Simulation summary

| Crystal | Symmetry | System | Theory | Remark | Result |
|---|---|---|---|---|---|
| BaIrNiAs2 | I-4m2 | - | HSE06 | doubtful: it includes the strain energy of another functional's geometry | formation enthalpy -0.68 eV per atom |
| ZnCo2Y3(110) slab | P4/mmm, No. 123 | 4.7 Å slab | PBEsol+DMFT | - | largest paramagnetic-state d-shell local moment at long times 0.315 Bohr magnetons; largest instantaneous d-shell magnetic moment 1.447 Bohr magnetons; mass enhancement factor 1.297 |
| Ni3PdCo3(100) slab | I4mm, No. 107 | 3.8 Å slab | EAM (force field) | - | surface energy per unit area 2.10 J m-2 |
| MnCl2Br2 | P-1, No. 2 | substitutional Bi on the Mn site (Bi_Mn), 1 out of 6 | DD-r2SCANH | - | total magnetic moment per cell 14 Bohr magnetons; maximum site-projected spin moment 3.347 Bohr magnetons |